When a surface Ru atom (bonded to H and 9 Ru; 1.2 Å below the adsorbate-free surface's top heavy atom) beside intact adsorbed GaMe3 on O-precovered Ru(0001) (0.25 ML, hcp sites, 2×2) (areal coverage of 0.99 per square nanometer) is calculated with r2SCAN on r2SCAN+rVV10 geometries (remark: at best metastable, as a reacted form is lower), the ground-state Bader charge of Ru is 0.06 e and the Bader charge on core-ionised Ru, counting the hole's positive charge is -0.23 e.